Simulation summary

[HSE06-D3(BJ)//r2SCAN+rVV10] SiOCH model surface of methylated a-SiO₂ (2.8 Si-CH₃/nm², 1.4 OH/nm²), reaction O-H* + Ir(MeCp)(chd) → O-Ir(MeCp)(chd·H)* (Ir(MeCp)(chd) = (1,3-cyclohexadiene)(methylcyclopentadienyl)iridium), supercell area of 1.45 nm² (remark: not checked against measurements; one patch of a glass that a learned potential made; the slab may have a lower form): energy change of reaction from isolated reactants to adsorbed products = -0.56 eV
[HSE06-D3(BJ)//r2SCAN+rVV10] Si(100)-(2×1), with one Cl on each dimer atom, reaction Mo(PhEt)2 → Mo(PhEt)* + PhEt (Mo(PhEt)2 = bis(ethylbenzene)molybdenum), 1.18 nm² cell (remark: not checked against measurements; a structure isn't fully relaxed): overall reaction energy, separated reactants to separated products = 1.00 eV
[ωB97M-V//r2SCAN+rVV10] a-TiO₂ slab with 4.1 surface OH per nm², reaction Ru(acac)2(CO)2 → Ru(acac)(CO)2* + acac* (Ru(acac)2(CO)2 = bis(acetylacetonato)dicarbonylruthenium), supercell area of 1.46 nm² (remark: not checked against measurements; one patch of a glass that a learned potential made): ΔE_rxn (separated reactants → adsorbed products, surface annealed) = -1.18 eV
[r2SCAN+rVV10] (110) face of molybdenum with a half monolayer of atomic oxygen adsorbed in threefold hollow positions (2×1 periodicity), reaction Ru(EtCp)2 → C14H17Ru* + H* (by C-H scission, on the surface's metal atoms; Ru(EtCp)2 = bis(ethylcyclopentadienyl)ruthenium), supercell area of 1.12 nm² (remark: not checked against measurements): energy change of reaction from isolated reactants to adsorbed products = -1.32 eV
[optB88-vdW//r2SCAN+rVV10] pristine W(110), reaction [C6H5N]H* + MoO2(acac)2 → [C6H5N]MoO2(acac)* + Hacac (MoO2(acac)2 = bis(acetylacetonato)dioxomolybdenum) at a full inhibitor layer of aniline (bound by aniline → C6H6N* + ½ H2; 2.7 per nm²), supercell area of 1.48 nm² (remark: not checked against measurements): energy change of reaction from isolated reactants to adsorbed products = -1.87 eV, overall reaction energy, separated reactants to separated products = -1.33 eV
[HSE06-D3(BJ)//r2SCAN+rVV10] β-Si₃N₄(0001) functionalized with Si-H (6.0 nm⁻²) and NH (6.0 nm⁻²), reaction N-H* + RuCp2 → N-Ru(C5H5)* + CpH (RuCp2 = bis(cyclopentadienyl)ruthenium), supercell area of 1.50 nm² (remark: not checked against measurements; other bonds change too): overall reaction energy, separated reactants to separated products = 1.66 eV
[r2SCAN+rVV10] GaN(0001), with OH on three in four of the top Ga atoms and H2O on the rest, reaction Ru(tmm)(CO)3 → Ru(tmm)(CO)2* + CO (Ru(tmm)(CO)3 = tricarbonyl(trimethylenemethane)ruthenium), 1.05 nm² cell (remark: not checked against measurements; the polar slab has an unscreened field; the slab has a lower form): energy change of reaction from isolated reactants to adsorbed products = 0.80 eV, overall reaction energy, separated reactants to separated products = 0.93 eV, byproduct desorption energy, E_des = 0.14 eV
[r2SCAN+rVV10] a-HfO₂ slab with 6.7 surface OH per nm², reaction [C6H6N]* + ZnEt2 → Et* + [C6H6N]ZnEt (ZnEt2 = diethylzinc) at a full inhibitor layer of aniline (bound by aniline + OH* → C6H6N* + H2O; 4.2 per nm²), less one molecule per cell,, supercell area of 1.19 nm² (remark: not checked against measurements; one patch of a glass that a learned potential made): energy change of reaction from isolated reactants to adsorbed products = 0.21 eV, overall reaction energy, separated reactants to separated products = 1.24 eV
[HSE06-D3(BJ)//r2SCAN+rVV10] Ru(chd)(CO)₃-dosed a-Al₂O₃, 7.2 OH/nm², i.e. Ru(chd)(CO)₃ → Ru(chd)(CO)₂* + CO, reaction Ru(chd)(CO)2* + H2 → Ru(chd)(CO)2(H2) (which leaves the surface), supercell area of 1.11 nm² (remark: not checked against measurements; one patch of a glass that a learned potential made; the slab has a lower form): energy change of reaction from isolated reactants to adsorbed products = -0.07 eV, overall reaction energy, separated reactants to separated products = 0.83 eV, byproduct desorption energy, E_des = 0.90 eV
[RPBE//r2SCAN+rVV10] bare W-terminated WC(0001), reaction Mo(CO)6 → MoC4O4* + CO* + CO*, supercell area of 0.88 nm² (remark: not checked against measurements; other bonds change too): ΔE_rxn (separated reactants → adsorbed products, surface annealed) = -2.39 eV
[rev-vdW-DF2//r2SCAN+rVV10] pristine Co(0001), reaction CoCp(CO)2 → C7H4CoO2* + H* (by C-H scission; CoCp(CO)2 = dicarbonyl(cyclopentadienyl)cobalt), supercell area of 0.84 nm² (remark: not checked against measurements; other bonds change too): ΔE_rxn (separated reactants → adsorbed products, surface annealed) = -1.93 eV
[r2SCAN+rVV10] wz-CoO(0001) with 5.7 bridging OH nm⁻², as a model of the native oxide on cobalt, reaction O-H* + Hf(NMe2)4 → O-Hf(NMe2)3* + HNMe2 (Hf(NMe2)4 = tetrakis(dimethylamido)hafnium) at a full inhibitor layer of 3-hexyne (bound by hexyne + H* → C6H11*; 2.8 per nm²), less one molecule per cell,, supercell area of 1.40 nm² (remark: not checked against measurements): energy change of reaction from isolated reactants to adsorbed products = -2.02 eV
[r2SCAN+rVV10] Cu2O(100) with 5.6 bridging OH per nm² (a model of copper's native oxide), carrying the product of O-H* + CoCp2 → O-Co(C5H5)* + CpH, reaction Co(C5H5)* + H2 → CoH(C5H5)* + H* (with that H on an atom that held the fragment), supercell area of 1.43 nm² (remark: not checked against measurements; the precursor's own reaction is doubtful): ΔE_rxn (separated reactants → adsorbed products, surface annealed) = -0.63 eV
[RPBE//r2SCAN+rVV10] bare Cu(111), reaction C4H11O3Si* + H2O → Si(nBu)(OH)3 + OH* at a full inhibitor layer of butyltrihydroxysilane (bound by Si(nBu)(OH)3 → SiC4H11O3* + ½ H2; 5.4 per nm²), 1.48 nm² cell (remark: r2SCAN+rVV10 missed its lab check on layers' densities and losses): energy change of reaction from isolated reactants to adsorbed products = 0.74 eV, overall reaction energy, separated reactants to separated products = -1.00 eV, byproduct desorption energy, E_des = -1.74 eV
[HSE06-D3(BJ)//r2SCAN+rVV10] amorphous WO3 with 4.1 OH per nm² (a model of tungsten's native oxide), carrying the product of O-H* + Ru(tmm)(CO)3 → O-Ru(CO)3(tmm·H)*, reaction Ru(CO)3(tmm·H)* + H2 → Ru(CO)2(tmm·H)(H2)* + CO, 1.46 nm² cell (remark: not checked against measurements; one patch of a glass that a learned potential made): overall reaction energy, separated reactants to separated products = 1.49 eV
[optB88-vdW//r2SCAN+rVV10] pristine Ru(0001), reaction HfCl4 → HfCl3* + Cl* at a full inhibitor layer of acetone (bound by acetone → C3H5O* + ½ H2; 4.4 per nm²), less one molecule per cell,, supercell area of 1.57 nm² (remark: not checked against measurements; the inhibitors move aside, over an unknown barrier): energy change of reaction from isolated reactants to adsorbed products = -1.38 eV